DFT results

Calculations on the reaction Ru(tmm)(CO)3 → Ru(tmm)(CO)2* + CO (Ru(tmm)(CO)3 = tricarbonyl(trimethylenemethane)ruthenium) at a full inhibitor layer of trimethoxy(propyl)silane (bound by Si(nPr)(OMe)3 + H* → SiC5H13O2* + CH4O; 2.5 per nm²), less one molecule per cell, on a-HfO2 with an OH site density of 6.7 sites/nm² (in-plane cell area 1.19 nm², pressure of the gas 10 Pa) with transition-state theory on r2SCAN+rVV10 (remark: not checked against measurements; one patch of a glass that a learned potential made; with estimated vibrations) yield a log10 of the net turnover frequency in s⁻¹ at 150 °C, neglecting competing reactions of -17.1, a log10 of the net turnover frequency in s⁻¹ at 250 °C, neglecting competing reactions of -13.9 and a log10 of the net turnover frequency in s⁻¹ at 350 °C, neglecting competing reactions of -11.8.

With transition-state theory on optB88-vdW//r2SCAN+rVV10, we obtain for the reaction Mo(CO)6 → Mo(CO)5* + CO* on Mo(110) surface covered by half a monolayer of oxygen on triply coordinated sites in a (2×1) pattern (in-plane cell area 1.12 nm², pressure of the gas 10 Pa) (remark: r2SCAN+rVV10 missed its lab check on sticking probabilities; no saddle was found; the product can fall back, so it assumes a further step that takes 1 s) a log10 of the net turnover frequency in s⁻¹ at 150 °C, neglecting competing reactions of -6.9, a log10 of the net turnover frequency in s⁻¹ at 250 °C, neglecting competing reactions of -8.5, a log10 of the net turnover frequency in s⁻¹ at 350 °C, neglecting competing reactions of -9.6 and a log10 of the net turnover frequency in s⁻¹ at 450 °C, neglecting competing reactions of -10.4.

Calculations on the reaction WOCl4 → WOCl3* + Cl* (with one of the surface's O pulled off it and onto the W in the product's settled form) on a-Al2O3 with an OH site density of 7.2 sites/nm² (in-plane cell area 1.11 nm², pressure of the gas 10 Pa) with transition-state theory on ωB97M-V//r2SCAN+rVV10 (remark: r2SCAN+rVV10 missed its lab check on sticking probabilities; a higher saddle may lie on the way; includes a surface proton's move; one patch of a glass that a learned potential made; other bonds change too; the product can fall back, so it assumes a further step that takes 1 s; the slab has a lower form; with estimated vibrations) yield a log10 of the net turnover frequency in s⁻¹ at 150 °C, neglecting competing reactions of 4.1, a log10 of the net turnover frequency in s⁻¹ at 250 °C, neglecting competing reactions of 4.0, a log10 of the net turnover frequency in s⁻¹ at 350 °C, neglecting competing reactions of 3.4 and a log10 of the net turnover frequency in s⁻¹ at 450 °C, neglecting competing reactions of 1.3.

With transition-state theory on rev-vdW-DF2//r2SCAN+rVV10, we obtain for the reaction tBuCOOH → O2CtBu* + H* (by O-H scission, opening one of the surface's Si-O bonds; tBuCOOH = pivalic acid) on model SiOCH: methylated a-SiO2, 2.8 Si-CH3 nm⁻², 1.4 OH nm⁻² (in-plane cell area 1.45 nm², pressure of the gas 10 Pa) (remark: this method missed its lab check on sticking probabilities; one patch of a glass that a learned potential made; the product can fall back, so it assumes a further step that takes 1 s; the slab may have a lower form; with estimated vibrations) a log10 of the net turnover frequency in s⁻¹ at 150 °C, neglecting competing reactions of -6.6, a log10 of the net turnover frequency in s⁻¹ at 250 °C, neglecting competing reactions of -8.1, a log10 of the net turnover frequency in s⁻¹ at 350 °C, neglecting competing reactions of -9.1 and a log10 of the net turnover frequency in s⁻¹ at 450 °C, neglecting competing reactions of -9.8.

Calculations on the reaction H2 → H* + H* on Ru(0001), with a full layer of H in fcc hollows (1.01 nm² cell, gas at 10 Pa) with transition-state theory on r2SCAN+rVV10 (remark: this method missed its lab check on barriers; assumes that the H is carried off; the product is barely a minimum) yield a log10 of the net turnover frequency in s⁻¹ at 150 °C, neglecting competing reactions of -5.4, a log10 of the net turnover frequency in s⁻¹ at 250 °C, neglecting competing reactions of -3.8, a log10 of the net turnover frequency in s⁻¹ at 350 °C, neglecting competing reactions of -2.6 and a log10 of the net turnover frequency in s⁻¹ at 450 °C, neglecting competing reactions of -2.1.

With transition-state theory on r2SCAN+rVV10, we obtain for the reaction HfCp(NMe2)3 → Hf(C5H5)(NMe2)2* + NMe2* (HfCp(NMe2)3 = (cyclopentadienyl)tris(dimethylamido)hafnium) at a full inhibitor layer of 1,3-dimethylimidazol-2-ylidene (bound by IMe → C5H7N2* + ½ H2; 3.4 per nm²) on bare (110) face of tungsten (in-plane cell area 1.48 nm², pressure of the gas 10 Pa) (remark: not checked against measurements; from a constrained structure, not a true saddle; the final products' energy is unknown; the inhibitors move aside, over an unknown barrier; with estimated vibrations) a log10 of the net turnover frequency in s⁻¹ at 150 °C, neglecting competing reactions of -64.0, a log10 of the net turnover frequency in s⁻¹ at 250 °C, neglecting competing reactions of -53.2 and a log10 of the net turnover frequency in s⁻¹ at 350 °C, neglecting competing reactions of -45.8.

Calculations on the reaction Ru(C6H6)(chd) → Ru(C6H6)* + chd (Ru(C6H6)(chd) = (benzene)(1,3-cyclohexadiene)ruthenium) at a full inhibitor layer of acetic acid (bound by AcOH + NH2* → C2H3O2* + NH3; 4.3 per nm²), less one molecule per cell, on non-crystalline Si3N4 with 4.3 surface NH2 and 4.3 surface NH per square nanometer (in-plane cell area 1.16 nm², pressure of the gas 10 Pa) with transition-state theory on r2SCAN+rVV10 (remark: not checked against measurements; from a constrained structure, not a true saddle; its edge-sharing tetrahedra may be unusually reactive; one patch of a glass that a learned potential made; the constraint may raise the top; the slab has a lower form; with estimated vibrations) yield a log10 of the net turnover frequency in s⁻¹ at 150 °C, neglecting competing reactions of -32.6, a log10 of the net turnover frequency in s⁻¹ at 250 °C, neglecting competing reactions of -26.5 and a log10 of the net turnover frequency in s⁻¹ at 350 °C, neglecting competing reactions of -22.4.

Calculations on the reaction O-H* + MoF6 → O-MoF5* + HF on amorphous Si2N2O surface terminated with 1.7 NH2, 3.4 OH and 3.4 NH groups per nm² (in-plane cell area 1.18 nm², pressure of the gas 10 Pa) with transition-state theory on rev-vdW-DF2//r2SCAN+rVV10 (remark: this method missed its lab check on sticking probabilities; includes a surface proton's move; its edge-sharing tetrahedra may be unusually reactive; one patch of a glass that a learned potential made; the slab has a lower form) yield a log10 of the net turnover frequency in s⁻¹ at 150 °C, neglecting competing reactions of 1.5, a log10 of the net turnover frequency in s⁻¹ at 250 °C, neglecting competing reactions of 0.9, a log10 of the net turnover frequency in s⁻¹ at 350 °C, neglecting competing reactions of 0.6 and a log10 of the net turnover frequency in s⁻¹ at 450 °C, neglecting competing reactions of 0.3.

With transition-state theory on r2SCAN+rVV10, we obtain for the reaction [C4H9S]* + Ru(C6H6)(chd) → [C4H9S]Ru(C6H6)* + chd (Ru(C6H6)(chd) = (benzene)(1,3-cyclohexadiene)ruthenium) at a full inhibitor layer of butanethiol (bound by BuSH → C4H9S* + ½ H2; 5.6 per nm²) on clean TiN(100) surface (in-plane cell area 1.78 nm², pressure of the gas 10 Pa) (remark: not checked against measurements; from a constrained structure, not a true saddle; its electronic state is in doubt; the final products' energy is unknown; the reference layer relaxed to a lower form; with estimated vibrations) a log10 of the net turnover frequency in s⁻¹ at 150 °C, neglecting competing reactions of -63.3, a log10 of the net turnover frequency in s⁻¹ at 250 °C, neglecting competing reactions of -51.4 and a log10 of the net turnover frequency in s⁻¹ at 350 °C, neglecting competing reactions of -43.3.

With transition-state theory on rev-vdW-DF2//r2SCAN+rVV10, we obtain for the reaction [C6H13S]* + HfCp(NMe2)3 → NMe2* + [C6H13S]Hf(C5H5)(NMe2)2 (HfCp(NMe2)3 = (cyclopentadienyl)tris(dimethylamido)hafnium) at a full inhibitor layer of hexanethiol (bound by HexSH → C6H13S* + ½ H2; 6.1 per nm²), less one molecule per cell, on bare Cu(111) (1.48 nm² cell, gas at 10 Pa) (remark: not checked against measurements; a lower path may exist; a surface atom is drawn up, over an unknown barrier; an inhibitor lifts off the surface, over an unknown barrier; from a constrained structure, not a true saddle; the final products' energy is unknown; with estimated vibrations) a log10 of the net turnover frequency in s⁻¹ at 150 °C, neglecting competing reactions of -66.3, a log10 of the net turnover frequency in s⁻¹ at 250 °C, neglecting competing reactions of -54.1 and a log10 of the net turnover frequency in s⁻¹ at 350 °C, neglecting competing reactions of -45.8.

With transition-state theory on rev-vdW-DF2//r2SCAN+rVV10, we obtain for the reaction HfCl4 → HfCl3* + Cl* at a full inhibitor layer of (dimethylamino)trimethylsilane (bound by SiMe3(NMe2) + H* → SiC3H9* + C2H7N; 2.5 per nm²), less one molecule per cell, on disordered RuO2 adlayer on Ru(0001) with surface OH coverage of 3.8 per nm² (model of native RuOx on Ru) (in-plane cell area 1.57 nm², pressure of the gas 10 Pa) (remark: not checked against measurements; its electronic state is in doubt; one patch of a glass that a learned potential made; the product can fall back, so it assumes a further step that takes 1 s; with estimated vibrations) a log10 of the net turnover frequency in s⁻¹ at 150 °C, neglecting competing reactions of -5.8, a log10 of the net turnover frequency in s⁻¹ at 250 °C, neglecting competing reactions of -4.6 and a log10 of the net turnover frequency in s⁻¹ at 350 °C, neglecting competing reactions of -3.9.